First-principles data

Compound	Symmetry	Functional	Result
rhombohedral Sc3ZrIr4	R-3m, rhombohedral	r2SCAN	maximum ρλ over the transport axes 13.8 ×10⁻¹⁶ Ω m²; charge-current spin polarization P_j 76 %
rhombohedral Ni2PdCu3	R-3m, rhombohedral	r2SCAN	maximum ρλ over the transport axes 10.5 ×10⁻¹⁶ Ω m²; charge-current spin polarization P_j 42 %
monoclinic Sc8NiGa2	C2/m, monoclinic	r2SCAN	maximum ρλ over the transport axes 61.7 ×10⁻¹⁶ Ω m²
tetragonal YZr4Rh5	P4/mmm, tetragonal	r2SCAN	maximum ρλ over the transport axes 27.3 ×10⁻¹⁶ Ω m²
monoclinic Sc3GeTe2	C2/c, monoclinic	r2SCAN	maximum ρλ over the transport axes 29.0 ×10⁻¹⁶ Ω m²
rhombohedral Ba2Pt6BSb	R-3m, rhombohedral	r2SCAN	maximum ρλ over the transport axes 45.4 ×10⁻¹⁶ Ω m²
hexagonal CaNi4Ga6	P-6m2, hexagonal	r2SCAN	maximum ρλ over the transport axes 24.1 ×10⁻¹⁶ Ω m²
CaRh2IrC	P4/mmm	r2SCAN	maximum ρλ over the transport axes 11.3 ×10⁻¹⁶ Ω m²; charge-current spin polarization P_j -9 %
tetragonal LaGaBi2	P4/mmm, tetragonal	r²SCAN+rVV10	maximum ρλ over the transport axes 19.2 ×10⁻¹⁶ Ω m²
orthorhombic YHfGe4	Amm2, orthorhombic	r2SCAN	maximum ρλ over the transport axes 55.8 ×10⁻¹⁶ Ω m²
LaRh2Al9	P6/mmm	r2SCAN	maximum ρλ over the transport axes 44.0 ×10⁻¹⁶ Ω m²
tetragonal RhPtGaAl	P4mm, tetragonal	r2SCAN	maximum ρλ over the transport axes 27.3 ×10⁻¹⁶ Ω m²
orthorhombic Zr2Ni2Cu	Immm, orthorhombic	r2SCAN	maximum ρλ over the transport axes 16.9 ×10⁻¹⁶ Ω m²
monoclinic La4SiAsS2	P2/m, monoclinic	r²SCAN+rVV10	maximum ρλ over the transport axes 30.1 ×10⁻¹⁶ Ω m²
monoclinic Ba4CeRh3O12	C2/m, monoclinic	r2SCAN	maximum ρλ over the transport axes 112 ×10⁻¹⁶ Ω m²; charge-current spin polarization P_j -90 %
orthorhombic CaLaGa3	Cmcm, orthorhombic	r2SCAN	maximum ρλ over the transport axes 76.1 ×10⁻¹⁶ Ω m²
monoclinic TaNbC	C2/m, monoclinic	r2SCAN	maximum ρλ over the transport axes 26.1 ×10⁻¹⁶ Ω m²
tetragonal Y8GeSb5	I-4, tetragonal	r²SCAN+rVV10	maximum ρλ over the transport axes 47.1 ×10⁻¹⁶ Ω m²; charge-current spin polarization P_j 75 %
orthorhombic ScRu5Ga6	Immm, orthorhombic	r2SCAN	maximum ρλ over the transport axes 26.5 ×10⁻¹⁶ Ω m²
tetragonal ZrNi4P2	P4_2/mnm, tetragonal	r2SCAN	maximum ρλ over the transport axes 12.7 ×10⁻¹⁶ Ω m²
monoclinic Rh2VTe6	C2/m, monoclinic	r²SCAN+rVV10	maximum ρλ over the transport axes 63.3 ×10⁻¹⁶ Ω m²
monoclinic La4RuPt	C2/c, monoclinic	r2SCAN	maximum ρλ over the transport axes 31.8 ×10⁻¹⁶ Ω m²
monoclinic Y4Sc3S8	C2/m, monoclinic	r2SCAN	maximum ρλ over the transport axes 19.0 ×10⁻¹⁶ Ω m²
hexagonal CaSc2Ga6	P6/mmm, hexagonal	r2SCAN	maximum ρλ over the transport axes 17.6 ×10⁻¹⁶ Ω m²
tetragonal Ca2Sc4P3O2	I4/mmm, tetragonal	r2SCAN	maximum ρλ over the transport axes 217 ×10⁻¹⁶ Ω m²
tetragonal CrMn2Ir	P4/mmm, tetragonal	r2SCAN	maximum ρλ over the transport axes 22.3 ×10⁻¹⁶ Ω m²; charge-current spin polarization P_j 41 %
tetragonal Ta4Rh5In	P4/mmm, tetragonal	r2SCAN	maximum ρλ over the transport axes 11.4 ×10⁻¹⁶ Ω m²
tetragonal Ca2Pd4Sn3As	P-4m2, tetragonal	r2SCAN	maximum ρλ over the transport axes 43.4 ×10⁻¹⁶ Ω m²
TaPtSe5	Cmcm	r²SCAN+rVV10	maximum ρλ over the transport axes 552 ×10⁻¹⁶ Ω m²
tetragonal Zr2PdBe2	P4/mbm, tetragonal	r2SCAN	maximum ρλ over the transport axes 34.2 ×10⁻¹⁶ Ω m²
monoclinic Ca2Ag2Ga	C2/m, monoclinic	r2SCAN	maximum ρλ over the transport axes 31.2 ×10⁻¹⁶ Ω m²
orthorhombic La5PdIn2	Pbam, orthorhombic	r2SCAN	maximum ρλ over the transport axes 34.7 ×10⁻¹⁶ Ω m²